Simulation summary

Q: What does r2SCAN+rVV10 give for LiCd2InTe4 (I-42m)?
A: The electron effective mass for density of states calculations is 0.16 mₑ, the lightest principal electron mass is 0.16 mₑ, the largest principal value of the conduction-band effective mass tensor is 0.18 mₑ, the energy separation to the next conduction band at the CBM is 1.16 eV, the hole density-of-states effective mass is 1.74 mₑ and the m_h* along the lightest direction is 0.65 mₑ.

Task: estimate the r²SCAN result for Ba2OI2 (Ibam).
Answer: mass per unit volume 4.95 g/cm^3, decomposition energy (negative if stable) -40 meV atom⁻¹ and atomisation energy per atom 4.37 eV atom⁻¹